Q: What does HSE06 (partly with r2SCAN force constants) + T-matrix and Boltzmann transport give for Au substituting for C in 3C-silicon carbide (charge +1, no free-carrier scattering, 1e20 defects/cm³) (remark: the same calculation in r2SCAN missed its lab check on dopants that give free carriers; rough, as its electronic state depends on the k-points; the force constants are rough)?
A: The lattice thermal conductivity at 300 K (with only the defect's mass change) is 167 W/(m K).

Q: What does HSE06 (partly with r2SCAN force constants) + T-matrix and Boltzmann transport give for P substituting for Zn in ZnTe (zinc telluride) (charge +1, no free-carrier scattering, 1e20 defects/cm³) (remark: the same calculation in r2SCAN missed its lab check on dopants that give free carriers; the defect's scattering is probably a little low; from a small supercell, whose images affect the defect strongly)?
A: The lattice thermal conductivity at 300 K (free paths limited by boundaries to 20 nm) is 2.09 W/(m K), the lattice thermal conductivity at 300 K (free paths limited by boundaries to 100 nm) is 3.48 W/(m K) and the lattice thermal conductivity at 300 K (free paths limited by boundaries to 1000 nm) is 4.95 W/(m K).

Task: estimate the HSE06 (partly with r2SCAN force constants) + T-matrix and Boltzmann transport result for Hf substituting for In in ZnInGaO4 (indium gallium zinc oxide) (No. 160) (ordered model, charge +1, no free-carrier scattering, 1e20 defects/cm³) (remark: the same calculation in r2SCAN missed its lab check on dopants that give free carriers; the defect's scattering is probably a little low; the real, disordered material conducts heat much less well).
Answer: lattice thermal conductivity at 300 K (along c) 16.4 W/(m K)

Q: What does PBEsol (partly with r2SCAN force constants) + T-matrix and Boltzmann transport give for Au substituting for Ga in beta-gallium(III) oxide (octahedral Ga site, neutral, 1e20 defects/cm³, averaged over directions) (remark: the same calculation in r2SCAN missed its lab check)?
A: The lattice thermal conductivity at 300 K (with only the defect's mass change) is 14.1 W/(m K) and the lattice thermal conductivity at 300 K (with only the defect's force-constant change) is 15.3 W/(m K).

Task: estimate the r2SCAN + T-matrix and Boltzmann transport result for N substituting for O in bixbyite indium(III) oxide (No. 206) (charge -1, no free-carrier scattering, 1e20 defects/cm³) (remark: this method missed its lab check on dopants that give free carriers; the defect's scattering is probably a little low).
Answer: lattice thermal conductivity at 300 K (free paths limited by boundaries to 20 nm) 3.75 W/(m K), lattice thermal conductivity at 300 K (free paths limited by boundaries to 100 nm) 6.31 W/(m K) and lattice thermal conductivity at 300 K (free paths limited by boundaries to 1000 nm) 10.6 W/(m K)